ordered Ge<sub>0.5</sub>Si<sub>5.5</sub>C (space group R3m) by PBEsol -> enthalpy of formation 0.3 eV atom⁻¹
LiCaScF<sub>6</sub> (space group P3) by PET-MAD-S 1.6 (machine-learned potential) -> VRH shear modulus G 46.49 GPa, polycrystalline Young's modulus (Hill) 119.9 GPa, elastic modulus C<sub>11</sub> 143.9 GPa, elastic modulus C<sub>12</sub> 64.82 GPa, elastic modulus C<sub>13</sub> 72.32 GPa, elastic modulus C<sub>33</sub> 149.3 GPa
Rb<sub>2</sub>SeBr<sub>4</sub> (space group I4/mmm), +1% (110) biaxial strain by evGW0@r²SCAN -> computed minimum direct band gap 4.560 eV
TiIrCo<sub>2</sub> (space group P4/mmm) by LDA -> density of states N(E) averaged over approximately E<sub>F</sub> ± 0.2 eV 1.067 states/eV per atom, average Fermi velocity 3.146 10⁵ m/s
YAgSSe (space group R-3m) by HSE06 -> computed E<sub>g</sub> 2.4 eV
Cd4SSeTe2 (space group R3m), +1% biaxial strain in the (0001) plane by PET-MAD-S 1.6 (machine-learned potential) (remark: without LO-TO splitting) -> maximum zone-center phonon frequency (no LO-TO splitting) 263 cm^-1
V (space group Fddd) by rev-vdW-DF2 -> density of states N(E) averaged over approximately E<sub>F</sub> ± 0.2 eV 1.326 states/eV per atom, average Fermi velocity 3.956 10⁵ m/s
cotunnite-type PbBr<sub>2</sub>, external pressure of 4 GPa by PET-OMAD-S (machine-learned potential) -> K<sub>0</sub> 48 GPa
La<sub>2</sub>Au<sub>3</sub>Cu (space group Pmm2) by vdW-DF-C09 -> density of states N(E) averaged over approximately E<sub>F</sub> ± 0.2 eV 0.689 states/eV per atom
LiZn<sub>2</sub>GaO<sub>4</sub> (space group I-42m) by PBEsol -> electron effective mass m* 0.27 m_e
V3MoSi2 (space group Cmmm) by r²SCAN+SOC -> density of states N(E) averaged over approximately E<sub>F</sub> ± 0.2 eV 0.778 states/eV per atom
YScInN<sub>3</sub> (space group Imm2) by r²SCAN -> unit-cell parameter a 3.327 Å, b 4.728 Å, c-axis lattice parameter 9.891 Å, crystallographic density D<sub>x</sub> 6.206 g/cm³, mean distance to the closest neighbouring atom 2.303 Å, shortest Y nearest-neighbour distance 2.366 Å